DFT results

crystal  space group  theory  result
MgMn2O4  I41/amd  r2SCAN+U  E(VB) − E(VB−1) in the spin channel of the valence-band maximum 0.05 eV
manganese tungstate (MnWO4)  P2/c, No. 13  r2SCAN+U  E(VB) − E(VB−1) in the spin channel of the valence-band maximum 0.00 eV
ZnV2O4  Cm, No. 8  r2SCAN+U  E(VB) − E(VB−1) in the spin channel of the valence-band maximum 0.15 eV
PbGa2NpCl8  P2/m, No. 10  r2SCAN+rVV10  E(VB) − E(VB−1) in the spin channel of the valence-band maximum 0.01 eV
BaFe(CO3)2  P-1, No. 2  r2SCAN+U  E(VB) − E(VB−1) in the spin channel of the valence-band maximum 1.43 eV
BaCu4TiO(PO4)4  P4212  r2SCAN  E(VB) − E(VB−1) in the spin channel of the valence-band maximum 0.01 eV
CsGdSiS4  P212121, No. 19  r2SCAN+rVV10  E(VB) − E(VB−1) in the spin channel of the valence-band maximum 0.00 eV
C10H14F6N2O4V2  P-1  r2SCAN+rVV10  E(VB) − E(VB−1) in the spin channel of the valence-band maximum 0.02 eV; energy separation between the spin-up and spin-down valence-band maxima 2.72 eV